Task: estimate the DFT-r2SCAN result for tungsten atom replacing aluminum at the Σ3 [1-10](112) symmetric tilt grain boundary in IrAl of CsCl type (most stable site, one solute atom per 0.88 nm²).
Answer: nearest Ir neighbour distance from the W solute 2.52 Å, nearest Al neighbour distance from the W solute 2.89 Å, atoms-in-molecules (AIM) charge of the W solute atom 1.14 e, Hirshfeld-partitioned magnetic moment of solute W 0.00 μ_B and Voronoi volume of the W solute 14.4 Å3